Calculated properties

| compound | symmetry | case | theory | remark | conduction band minimum below the vacuum level [eV] |
|---|---|---|---|---|---|
| Bi₂Se₂Te | - | S substitutional on Se (S_Se) (3-fold site) in a sheet, 12.5% S | r²SCAN+D4 | doubtful | 4.39 |
| (100)-oriented Sr₄SbTe₂Cl surface | I4/mmm | 9.8 Å film | PBEsol+D3(BJ) | - | 1.85 |
| (112̄0)-oriented SrCuAs surface | P6̄m2 | 6.2 Å film | hybrid DFT (HSE06) | doubtful: this k-mesh is coarse for a metal | 3.21 |
| (112̄0)-oriented Sr₄HgPb₂ surface | R3̄m | 8.5 Å film | DFT (r2SCAN) | - | 2.92 |
| Bi2SSe2 | R3m | sheet, 1 layer | rVV10 | doubtful | 5.58 |
| KNa2P | Pmmn | (010) surface, 12.8 Å film | HSE12 | - | 1.86 |
| KBrF₆ (potassium hexafluorobromate) | R3̄m | (112̄0) surface, 3.8 Å film | DFT (r2SCAN) | - | 4.50 |
| (010)-oriented RaAg₂SnS₄ surface | I222 | 7.2 Å film | HSE12s | - | 3.74 |
| (110)-oriented Al₂PAs surface | I4̄2d | 5.9 Å film | DFT (PBEsol) | - | 5.20 |
| (001)-oriented RhBiSe surface | P2₁3 | 12.6 Å film | hybrid DFT (HSE06) | - | 4.38 |
| (100)-oriented Pb₂HgS₃ surface | C2/m | 12.0 Å film | HISS+SOC | - | 3.47 |
| (101̄0)-oriented CdSn₃Se₄ surface | R3̄m | 6.0 Å film | DFT (r2SCAN) | - | 4.67 |
| W₂Se₃Te | P2/m | two-dimensional crystal, 2 layers | DFT (LDA) | - | 3.72 |
| (101̄0)-oriented BaTiV₂O₈ surface | P3̄m1 | 9.5 Å film | vdW-DF3-opt1 | - | 4.80 |
| (112̄0)-oriented Sr₂CN₂F₂ surface | P3̄m1 | 8.0 Å film | DFT (LDA) | - | 1.59 |
| (010)-oriented Ba₂CN₂I₂ surface | C2/m | 11.9 Å film | DFT (r2SCAN) | - | 1.38 |
| (112̄0)-oriented CaMg₂PBi surface | P3m1 | 8.9 Å film | DFT (PBEsol) | - | 3.41 |
| Ge2Si5C | Cm | (010) surface, 5.5 Å film | hybrid DFT (HSE06) | doubtful: the cells may differ in a second way, such as a distortion that only some of them made, so their differences needn't come from the stated change | 4.65 |
| PbI₂ (lead iodide) | P3m1 | two-dimensional crystal, 4 layers | DFT (r2SCAN) | - | 3.71 |
| (100)-oriented K₂PtAs₂ surface | Cmcm | 6.3 Å film | DFT (r2SCAN) | - | 1.05 |
| (112̄0)-oriented BaSrSbI surface | R3m | 7.3 Å film | hybrid DFT (HSE06) | - | 2.39 |
| La2RhSn4 | Amm2 | (110) surface, 6.5 Å film | hybrid DFT (HSE06) | - | 3.72 |
| (100)-oriented CdHgS₂ surface | P4̄m2 | 6.2 Å film | DFT (r2SCAN) | - | 4.37 |
| (010)-oriented Cd₂ZnS₂Te surface | Cm | 4.1 Å film | hybrid DFT (HSE06) | - | 3.20 |
| (010)-oriented Ba₃Sc₂Bi₄ surface | C2/m | 4.9 Å film | hybrid DFT (HSE06) | - | 2.56 |
| Ta2SnO6 | C2/m | (110) surface, 10.6 Å film | DFT (PBEsol) | - | 4.47 |
| (100)-oriented Pd₂SeS₃ surface | P2₁ | 17.3 Å film | rev-vdW-DF2 | - | 4.75 |
| C₃N₂H₄I | C2/m | two-dimensional crystal, 1 layer | r²SCAN+D3(BJ) | - | 2.92 |
| SiSe₂ (silicon diselenide) | P4̄m2 | two-dimensional crystal, 2 layers | rSCAN | - | 3.70 |
| (112̄0)-oriented 2H-YCuO₂ surface | P6₃/mmc | 8.8 Å film | DFT (LDA) | - | 2.22 |
| (100)-oriented InGa₂Al₂P₅ surface | I4̄m2 | 5.9 Å film | hybrid DFT (HSE06) | - | 4.88 |
| BiIn₃Sb₂Te₉ | Cm | two-dimensional crystal, 2 layers | r²SCAN+D3(BJ) | doubtful | 4.95 |